Calculations on the gas-phase reaction Ti(OtBu)4 + H2O → Ti(OH)(OtBu)3 + tBuOH with transition-state theory on PBE0-D3(BJ) (remark: not checked against measurements; the barrier from the reactants' complex may be much higher) yield a log10 of the pseudo-first-order rate coefficient (s⁻¹) at 200 °C under 100 Pa of the co-reactant of -1.6, a log10 of the pseudo-first-order rate coefficient (s⁻¹) at 300 °C under 100 Pa of the co-reactant of -1.1 and a log10 of the pseudo-first-order rate coefficient (s⁻¹) at 400 °C under 100 Pa of the co-reactant of -0.7.
Calculations on the reaction O-SiMe2(NMe2)* + H2O → O-SiMe2(OH)* + HNMe2 (co-reactant's ligand exchange; following O-H* + SiMe2(NMe2)2 → O-SiMe2(NMe2)* + HNMe2; the grafted Si is bonded to one O of the surface) on monoclinic HfO$_{2}$($\bar{1}$11) with hydroxyl coverages of 2.3 OH/nm² (terminal) and 2.3 OH/nm² (bridging) (surface cell area 1.31 nm²) with HSE06-D3(BJ)//r2SCAN+rVV10 (remark: r2SCAN+rVV10 missed its lab check on barriers; a higher saddle may lie on the way; the barrier may be largely the molecule's release from another site) yield an E$_{a}$ (relative to the adsorbed state) of 2.46 eV, a ΔE$_{TS}$ with reactants at infinite separation as reference of 1.24 eV and a ΔE‡_rev (adsorbed products) of 2.35 eV.
Calculations on an yttrium-site vacancy in cubic yttrium oxide (lowest formation energy configuration for each q) with DD-r2SCAN (remark: the supercell may bias an open shell's anisotropy; not checked against measurements) yield a lowest principal elastic dipole moment at charge 0 (positive sign: defect expands the lattice) of -3.9 eV, an intermediate eigenvalue of the elastic dipole tensor in charge state 0 (positive for lattice expansion) of 7.4 eV and a maximum eigenvalue of the elastic dipole tensor P$_{ij}$ for q = 0 (positive = expansive) of 9.8 eV.
Calculations on an O atom (bonded to 2 In and 2 Ga; 2.30 Å from the defect) at an O vacancy holding one H (charge +1; as H on metal; the missing O was bonded to 2 In and 1 Ga; nearest metals Ga at 1.9 Å, In at 2.2 Å, In at 2.4 Å, Ga at 3.0 Å and Ga at 3.4 Å) in amorphous In-Ga mixed oxide with a molar In-to-Ga ratio of 1:2 with HSE06 on r2SCAN geometries (remark: such values missed their lab check; a learned potential made the glass) yield a C_Q (e²qQ/h) of ¹⁷O of 3.03 MHz.
Calculations on gaseous Si(iBu)F3⁻ (doublet, anion of: trifluoro(isobutyl)silane) with ωB97X-D3(BJ) (remark: the ion is at best metastable) yield a Si partial atomic charge (Hirshfeld) of 0.17 e, a Hirshfeld charge on the isobutyl ligand of -0.29 e, a minimum Hirshfeld charge on a single F atom of -0.31 e, a most positive Hirshfeld charge on a single F atom of -0.27 e, a Si Hirshfeld spin population of 0.69 and a Hirshfeld spin population on the isobutyl ligand of 0.07.
Calculations on a pair of neutral Rh and Re atoms in vacuum (b = 0 trajectory on the lowest electronic state found, as a function of relative translational energy) with scalar-relativistic ωB97M-V (remark: not checked against measurements; lacks spin-orbit coupling, which matters here) yield a r$_{min}$ at 1 eV of 1.822 Å, a r$_{min}$ at 3 eV of 1.732 Å, a r$_{min}$ at 10 eV of 1.570 Å, a r$_{min}$ at 30 eV of 1.392 Å and a r$_{min}$ at 100 eV of 1.167 Å.
With B2GP-PLYP-D3(BJ)//ωB97X-D3(BJ), we obtain for electron ionization of gaseous CoBr with loss of a neutral bromine atom to leave Co⁺ + 2e⁻ (remark: not checked against measurements; the double hybrid and the other functionals disagree; includes a large, rough spin-orbit shift; spin-contaminated; an electronic state is unsure) a thermodynamic energy threshold E$_{thr}$ at 0 K of 10.10 eV.
Calculations on gaseous InH(OH)2 (name: hydridodihydroxoindium) with ωB97M-V//ωB97X-D3(BJ) yield a weight of In-centered 5p orbitals in the relaxed anion's excess-electron orbital of 41 %, a weight of In-centered 5s orbitals in the relaxed anion's excess-electron orbital of 26 %, a weight of O-centered 2p orbitals in the relaxed anion's excess-electron orbital of 14 %, a weight of H-centered 1s orbitals in the relaxed anion's excess-electron orbital of 10 %, a portion of the geometry-optimised anion's extra-electron orbital falling outside the shells occupied in the free atoms of 8 % and a root-mean-square (RMS) radius of the orbital occupied by the extra electron in the geometry-optimized anion of 2.1 Å.
Calculations on an O atom (bonded to 2 In and 1 Zn; 3.87 Å from the defect) at interstitial H (charge +1; as a hydroxyl; nearest metals Ga at 2.5 Å, Zn at 2.6 Å, Zn at 2.6 Å, Ga at 2.7 Å and In at 2.7 Å) in amorphous In-Ga-Zn-O (In:Ga:Zn = 1:1:2) with LAK on r2SCAN geometries (remark: such values missed their lab check; a learned potential made the glass) yield a C_Q (e²qQ/h) of ¹⁷O of 5.00 MHz.
With DFT-PBEsol, we obtain for diffusion of carbon-site boron via carbon vacancies in diamond (carbon) (path: the lowest for long-range travel, charge -1) (remark: the same calculation in r2SCAN missed its lab check) a volume of migration, defined as +∂E$_{m}$/∂p of -0.7 Å^3, a minimum ∂E$_{m}$/∂ε$_{biax}$ over orientations, (001) plane, tensile strain positive of 16 meV/%, a highest slope of migration energy vs. tensile biaxial strain in the (001) plane among hop orientations of 62 meV/%, a min. dE_m/dε over orientations (uniaxial stress ∥ [110], tensile ε > 0) of -122 meV/% and a largest (most positive) strain coefficient of the migration energy among orientations, under uniaxial tension along [110] of 183 meV/%.
Calculations on the reaction HfCp(OMe)3 → C8H13HfO3* + H* (by C-H scission; HfCp(OMe)3 = (cyclopentadienyl)trimethoxohafnium) at a full inhibitor layer of acetylacetone (enol) (bound by Hacac → C5H7O2* + ½ H2; 2.5 per nm²), less one molecule per cell, on Ru(0001) (clean surface) (1.57 nm² surface unit cell) with optB88-vdW//r2SCAN+rVV10 (remark: not checked against measurements; other bonds change too) yield a reaction energy from the separated reactants to the adsorbed products of -0.64 eV.
Calculations on an Na atom dissolved interstitially in amorphous MgSiO$_{3}$ (charge state +1, averaged over cells) with DFT (r2SCAN) (remark: a learned potential made the glass) yield a Bader charge on the sodium (Na) atom at the migration transition state of 0.88 e, a total spin moment at the transition state (TS) of the hop of 0 μB, a minimum Na–neighbour separation at the saddle point of the migration path of 2.09 Å and an E$_{strain}$ of the glass (transition state of migration) of 1.33 eV.